Calculated properties

* C2 Pb1 Si1 [R3m, rhombohedral]: DFT-PBEsol softest optical mode frequency at q = 0 (negative if unstable) 137.1 1/cm
* ZrWMoC2 [R3m]: PET-OMat-S (machine-learned potential) softest optical mode frequency at q = 0 (negative if unstable) 108.4 1/cm
* SrPt3O6 [Cmmm]: MACE-MPA-0 (machine-learned potential) softest optical mode frequency at q = 0 (negative if unstable) 92.69 1/cm
* Cl1 P1 Zr1 [P3m1, trigonal], biaxial ε∥ = +2.4%, (0001) plane: DFT (LDA) softest optical mode frequency at q = 0 (negative if unstable) 140.0 1/cm
* Ge1 Si5 [P2/m, monoclinic]: DFT (r2SCAN) softest optical mode frequency at q = 0 (negative if unstable) 83.32 1/cm
* Co5 F5 Na1 O3 [Cm, monoclinic]: SevenNet-0 (machine-learned potential) (remark: not the ground state) softest optical mode frequency at q = 0 (negative if unstable) 67.06 1/cm
* Mg2 S3 Se1 Zn2 [P3m1, trigonal]: DFT-PBE softest optical mode frequency at q = 0 (negative if unstable) 54.91 1/cm, mean high-frequency relative permittivity 5.171, directionally averaged long-wavelength refractive index 2.274
* B2 P1 Sb1 [R3m, rhombohedral], 8 GPa: PET-MAD-S 1.6 (machine-learned potential) softest optical mode frequency at q = 0 (negative if unstable) 145.0 1/cm
* La1 Na1 O6 Sr1 Te1 [F-43m, cubic]: SevenNet-0 (machine-learned potential) softest optical mode frequency at q = 0 (negative if unstable) -225.3 1/cm
* Al3 C3 Sc1 [P63/mmc, hexagonal]: DFT-PBEsol softest optical mode frequency at q = 0 (negative if unstable) 69.83 1/cm
* rutile-type MnF2, biaxial ε∥ = +3.6%, (001) plane: PW91 (remark: not the ground state) softest optical mode frequency at q = 0 (negative if unstable) 46.12 1/cm
* ZnCdGaAl3O8 [R3m], +0.75% biaxial strain in the (0001) plane: MACE-MPA-0 (machine-learned potential) softest optical mode frequency at q = 0 (negative if unstable) 143.2 1/cm
* SnSi3 [P3m1], -1.6% uniaxial strain along [11-20]: PET-OMAD-S (machine-learned potential) softest optical mode frequency at q = 0 (negative if unstable) 60.42 1/cm
* SnMoS4 [P-6m2], +1.5% uniaxial strain along [0001]: DFT (LDA) softest optical mode frequency at q = 0 (negative if unstable) 30.12 1/cm
* herzenbergite (SnS), biaxial ε∥ = +2.4%, (100) plane: rVV10 softest optical mode frequency at q = 0 (negative if unstable) 39.17 1/cm
* Al2 O6 Sr1 Zr1 [I-42m, tetragonal]: rigid-ion Morse (force field) softest optical mode frequency at q = 0 (negative if unstable) -217.9 1/cm
* cadmoselite (CdSe), uniaxially strained by +1% along [0001], zero transverse strain: PBEsol+D3(BJ) softest optical mode frequency at q = 0 (negative if unstable) 21.31 1/cm
* Fe1 H2 O2, freestanding sheet, biaxially strained in plane by +0.5%: DFT (r2SCAN) softest optical mode frequency at q = 0 (negative if unstable) 247.5 1/cm
* Al6 Co2 Cu1 Ni1 Rh2 [Pmm2, orthorhombic]: MACE-MPA-0 (machine-learned potential) softest optical mode frequency at q = 0 (negative if unstable) 52.73 1/cm
* orthorhombic SiS2 [Ibam, orthorhombic], 4 GPa: PBE+D3(BJ) softest optical mode frequency at q = 0 (negative if unstable) 131.0 1/cm, mean high-frequency relative permittivity 5.333, directionally averaged long-wavelength refractive index 2.309
* C1 Mg1 Se1 Si1 [R3m, rhombohedral]: DFT-PBEsol softest optical mode frequency at q = 0 (negative if unstable) 109.9 1/cm
* MnNbO4 [Cmmm]: PET-OMat-S (machine-learned potential) (remark: not the ground state) softest optical mode frequency at q = 0 (negative if unstable) -59.67 1/cm
* Ba4 O15 Sn1 Zr5 [Cmmm, orthorhombic]: MACE-MPA-0 (machine-learned potential) softest optical mode frequency at q = 0 (negative if unstable) -156.3 1/cm
* N2 Sc1 Y1 [P4/mmm, tetragonal]: DFT (r2SCAN) softest optical mode frequency at q = 0 (negative if unstable) -136.5 1/cm